Crystal, Space group, System, Theory, D(E) averaged from about 0.4 eV below to about 0.4 eV above EF [states/eV per atom]
primitive tetragonal YRh4B4, -, "aluminum dopant on a boron site, site fraction 1/16", DFT (r2SCAN), 0.380
VIr2Al8, "Immm, no. 71", "germanium dopant on an aluminum site (next to 7 Al, 3 Ir and 1 V), site fraction 1/32", DFT (r2SCAN), 0.173
TaTiCo4Al10, "C2/m, no. 12", -, hybrid DFT (HSE06), 0.357
HfTaSSe3, "P3m1, no. 156", "neutral tantalum-on-hafnium antisite defect, supercell size: 24 atoms", HSE06+D3(BJ), 0.359
Zr7Te, "Fm-3m, no. 225", -, r2SCAN+SOC, 1.125
CaMg2Au2, P2/m, "Ag substituting for Au, 1 in 12", MGGAC, 0.436
Ta5Nb2C7, "R-3m, no. 166", "boron dopant on a carbon site (site 2 of 4), 14.3% B doping", r2SCAN+SOC, 0.314
Bi3Se4, R-3m, "Zr substituting for Bi (site 2 of 2), 1 in 12", rVV10, 0.562